{"compound": "Hg1 Si1 Te1", "space_group": "P3m1", "method": "r2SCAN+rVV10", "computed band gap [eV]": 0.00}